Simulation summary

NiFe7 (#229), (110) face by the study of adsorption in BEEF-vdW (on RPBE's structures) → standard deviation of the oxygen adsorption energy over the BEEF-vdW ensemble 0.20 eV
Mg5Zr3 (P4/mmm), (001) surface by the study of adsorption in BEEF-vdW (on RPBE's structures) → standard deviation of the oxygen adsorption energy over the BEEF-vdW ensemble 0.55 eV
Sn2CuPd6 (#136), (301) face, slab: large by the study of adsorption in BEEF-vdW (on RPBE's structures) → standard deviation of the oxygen adsorption energy over the BEEF-vdW ensemble 0.19 eV
ThSi2-type YSi2 (#141), (105) face by the study of adsorption in BEEF-vdW (on RPBE's structures) → standard deviation of the oxygen adsorption energy over the BEEF-vdW ensemble 0.39 eV
Ag3Ca5 (#140), (001) face by the study of adsorption in BEEF-vdW (on RPBE's structures) → standard deviation of the oxygen adsorption energy over the BEEF-vdW ensemble 0.51 eV
IrZr (#63), (131) face by the study of adsorption in BEEF-vdW (on RPBE's structures) → standard deviation of the oxygen adsorption energy over the BEEF-vdW ensemble 0.28 eV
Sr2Cu3O5 (Cmmm), (111) surface by the study of adsorption in BEEF-vdW (on RPBE's structures) → standard deviation of the oxygen adsorption energy over the BEEF-vdW ensemble 0.27 eV, BEEF-vdW ensemble standard deviation of the OH adsorption energy 0.38 eV, BEEF-vdW error estimate for the adsorption energy of O relative to that of OH 0.28 eV
ScCaSb (#139), (001) face by the study of adsorption in BEEF-vdW (on RPBE's structures) → standard deviation of the oxygen adsorption energy over the BEEF-vdW ensemble 0.67 eV
AlB2-type YB2, (10-11) face by the study of adsorption in BEEF-vdW (on RPBE's structures) → standard deviation of the oxygen adsorption energy over the BEEF-vdW ensemble 0.29 eV
CuZr (#8), (001) face by the study of adsorption in BEEF-vdW (on RPBE's structures) → standard deviation of the oxygen adsorption energy over the BEEF-vdW ensemble 0.27 eV
Pt2NiGe (Fmmm), (111) surface by the study of adsorption in BEEF-vdW (on RPBE's structures) → standard deviation of the oxygen adsorption energy over the BEEF-vdW ensemble 0.32 eV, BEEF-vdW ensemble standard deviation of the CO adsorption energy 0.18 eV, BEEF-vdW error estimate for the adsorption energy of O relative to that of CO 0.41 eV
Ga2Ta (#65), (311) face, slab: large by the study of adsorption in BEEF-vdW (on RPBE's structures) → standard deviation of the oxygen adsorption energy over the BEEF-vdW ensemble 0.25 eV
InPd6Nb (#123), (001) face by the study of adsorption in BEEF-vdW (on RPBE's structures) → standard deviation of the oxygen adsorption energy over the BEEF-vdW ensemble 0.22 eV
ScVB4 (P6/mmm), (0001) surface by the study of adsorption in BEEF-vdW (on RPBE's structures) → standard deviation of the oxygen adsorption energy over the BEEF-vdW ensemble 0.30 eV
Sc10Ga3Sb3 (P-62m), (0001) surface by the study of adsorption in BEEF-vdW (on RPBE's structures) → standard deviation of the oxygen adsorption energy over the BEEF-vdW ensemble 0.48 eV
Pd7Se4 (#18), (001) face by the study of adsorption in BEEF-vdW (on RPBE's structures) → standard deviation of the oxygen adsorption energy over the BEEF-vdW ensemble 0.34 eV, BEEF-vdW ensemble standard deviation of the OOH adsorption energy 0.48 eV, BEEF-vdW error estimate for the adsorption energy of O relative to that of OOH 0.17 eV